r2SCAN predicts that an O atom (bonded to 3 In and 1 Ga; to 2 In and 1 Ga without the defect; 2.78 Å from the defect) at interstitial H (charge -1; as H on metal; nearest metals Zn at 1.8 Å, In at 2.0 Å, Ga at 2.8 Å, Ga at 3.1 Å and In at 3.2 Å) in InGaZnO₄ in the amorphous phase (remark: not checked against measurements; a learned potential made the glass; usually not the lowest form at this charge; without the cell's charged background, about 0.2 eV higher per unit of positive charge; with the core hole its sign may differ) has an initial-state O 1s binding-energy shift (relative to its element's mean in the defect-free film) of 0.16 eV and an initial-state O 1s binding-energy shift (relative to the same atom without the defect) of 0.32 eV.